{"compound": "ZnSiPSb", "space_group": "Cc", "system": "+1.5% biaxial strain in the (001) plane, other dimensions held", "method": "DFT (PBEsol)", "remark": "doubtful", "average ε∞": 14.62, "mean long-wavelength refractive index": 3.823}
{"compound": "indium aluminum gallium sulfide (In2AlGaS4)", "space_group": "P1", "system": "lattice parameters set to In2AlGaSe4 values", "method": "DFT (r2SCAN)", "remark": "doubtful: this method may have relaxed the cell to another structure than the given one", "average ε∞": 6.409}
{"compound": "cadmium zinc sulfide (CdZn2S3)", "space_group": "Cc", "method": "DFT (PBEsol)", "average ε∞": 6.221, "mean long-wavelength refractive index": 2.494}
{"compound": "strontium titanium hafnium oxide (Sr3Ti2HfO9)", "space_group": "P-3m1", "method": "DFT (PBEsol)", "average ε∞": 5.567, "mean long-wavelength refractive index": 2.360, "signed birefringence (nε − nω)": -0.005}
{"compound": "CsNa2Au3Br6", "space_group": "C2/m", "method": "DFT (r2SCAN)", "average ε∞": 2.813, "mean long-wavelength refractive index": 1.677}
{"compound": "magnesium cadmium sulfide (Mg2Cd3S5)", "space_group": "R3m", "method": "r2SCAN+D4", "average ε∞": 4.707, "mean long-wavelength refractive index": 2.170, "signed birefringence (nε − nω)": -0.013}
{"compound": "calcium lead tin telluride (CaPb2SnTe4)", "space_group": "P4/mmm", "method": "DFT (PBEsol)", "remark": "doubtful", "average ε∞": 25.53, "mean long-wavelength refractive index": 5.053}
{"compound": "Mg3ZnS2Se2", "space_group": "C2", "method": "DFT (r2SCAN)", "average ε∞": 4.415, "mean long-wavelength refractive index": 2.101}